First-principles data

At the Meep, on r²SCAN level, Ge1 Si5 Ta1 W2 (No. 129) (remark: a lower bound) shows a wire-grid extinction ratio at 365 nm of 67.6 dB.
At the Meep, on r²SCAN level, Re8CuAl5 (P4mm) shows a wire-grid extinction ratio at 365 nm of 50.2 dB and a wire-grid transmittance at 365 nm of 57 %.
At the Meep, on r²SCAN with the gap of HSE06 level, ZrCoBi (F-43m) shows a wire-grid extinction ratio at 365 nm of 45.3 dB and a wire-grid transmittance at 365 nm of 61 %.
At the Meep, on r²SCAN with the gap of HSE06 level, OsGaAl (Fdd2) shows a wire-grid extinction ratio at 365 nm of 33.3 dB and a wire-grid transmittance at 365 nm of 61 %.